Compound, Symmetry, Case, Method, Remark, Result
CsMnAs, P4/nmm, -, rVV10, not the ground state, lowest optical phonon at the zone centre (negative if imaginary) 42.35 cm⁻¹
PdTa, "P4/nmm, tetragonal", under uniaxial strain of +0.8% in the [100] direction, HISS, -, lowest optical phonon at the zone centre (negative if imaginary) 142.5 cm⁻¹
Ga2Se2Te, "I41md, tetragonal", under uniaxial strain of +0.5% in the [001] direction, r2SCAN meta-GGA, -, lowest optical phonon at the zone centre (negative if imaginary) 44.81 cm⁻¹; mean electronic relative permittivity 6.226; long-wavelength refractive index (mean over directions) 2.495; birefringence (extraordinary less ordinary index) -0.092
AlSiTe3, "P-31m, trigonal", -, DFT-LDA, -, lowest optical phonon at the zone centre (negative if imaginary) 64.01 cm⁻¹
Al4InSb4As, "R3m, rhombohedral", -, HSE06 hybrid DFT, -, lowest optical phonon at the zone centre (negative if imaginary) 33.32 cm⁻¹
Ga4NP2As, "I-42m, tetragonal", -, r2SCAN meta-GGA, -, lowest optical phonon at the zone centre (negative if imaginary) 108.3 cm⁻¹
GaZn2AgSe4, "I-42m, tetragonal", -, r2SCAN meta-GGA, -, lowest optical phonon at the zone centre (negative if imaginary) 45.93 cm⁻¹; mean lattice thermal conductivity at 300 K 3.535 W/(m K); lattice thermal conductivity across the c axis at 300 K 3.582 W/(m K); lattice thermal conductivity along the c axis at 300 K 3.441 W/(m K); mean lattice thermal conductivity at 300 K with a single isotope of each element 3.575 W/(m K)
TaZnGe2, P4/nmm, -, HSE06 hybrid DFT, -, lowest optical phonon at the zone centre (negative if imaginary) 52.22 cm⁻¹
mercury(I) nitrite, "P21/c, monoclinic", under an applied pressure of 1.5 GPa, r2SCAN+D3(BJ), -, lowest optical phonon at the zone centre (negative if imaginary) 29.27 cm⁻¹
La4Se3SCl4, "Pm, monoclinic", "+2.4% (001) biaxial strain, out-of-plane dimension fixed", DFT (PBEsol), -, lowest optical phonon at the zone centre (negative if imaginary) 48.16 cm⁻¹
SnFe2Mn, "Fm-3m, cubic", -, DFT (PBEsol), not the ground state, lowest optical phonon at the zone centre (negative if imaginary) 212.6 cm⁻¹
SnTi2, "P63/mmc, hexagonal", +3% equibiaxial strain in (0001), PET-OMat-S (machine-learned potential), -, lowest optical phonon at the zone centre (negative if imaginary) 68.10 cm⁻¹
Pt3TeS5, "Cm, monoclinic", under uniaxial strain of -1.5% in the [010] direction, rVV10, -, lowest optical phonon at the zone centre (negative if imaginary) 55.35 cm⁻¹
AuCs5O2Te, "P4/mmm, tetragonal", -, optB88-vdW, -, lowest optical phonon at the zone centre (negative if imaginary) -88.90 cm⁻¹
L12 AgPt3, -, under uniaxial strain of +1.6% in the [001] direction, DFT (PBEsol), -, lowest optical phonon at the zone centre (negative if imaginary) 120.0 cm⁻¹
Cu4RhW, "F-43m, cubic", -, DFT (PBEsol), -, lowest optical phonon at the zone centre (negative if imaginary) 96.09 cm⁻¹; electron-phonon coupling constant λ 0.724; electrons' mean free path at 300 K 1.945 nm